First-principles data

Au8Ge in I4/mmm, neutral Ge-on-Au antisite (next to 11 Au and 1 Ge), 27-atom cell
functional: DFT-LDA
density of states N(E) averaged over approximately EF ± 0.4 eV: 0.332 states/eV per atom

La2Pd3AgP4 in C222
functional: DFT (PBEsol)
density of states N(E) averaged over approximately EF ± 0.4 eV: 0.334 states/eV per atom

CaNb2Ir2 in I4/mmm, #139, substitutional Ta on the Nb site, 1 of 10 replaced
functional: HSE06 hybrid DFT
density of states N(E) averaged over approximately EF ± 0.4 eV: 0.396 states/eV per atom

In4Al2N5As in Cm, #8
functional: DFT-LDA
density of states N(E) averaged over approximately EF ± 0.4 eV: 0.076 states/eV per atom

A15 V3Pd in Pm-3n, #223, substitutional Zn on the vanadium site, x_Zn = 8.33%
functional: MVS
density of states N(E) averaged over approximately EF ± 0.4 eV: 1.028 states/eV per atom

ZrSe2 in P4/nmm, #129, substitutional Sb on the Se site (8-fold site), 1 of 16 replaced
functional: DFT (PBEsol)
remark: doubtful: it relaxed to a cell whose proportions differ from the given one's by over 8%
density of states N(E) averaged over approximately EF ± 0.4 eV: 0.574 states/eV per atom

Ti3SiGe2 in P63/mmc, #194, neutral vacant Si site, cell size N_atoms = 36
functional: HSE06 hybrid DFT
density of states N(E) averaged over approximately EF ± 0.4 eV: 0.315 states/eV per atom

ikunolite (Bi4S3), neutral vacant S site (6-fold site), cell size N_atoms = 28
functional: r2SCAN+D3(BJ)
density of states N(E) averaged over approximately EF ± 0.4 eV: 0.254 states/eV per atom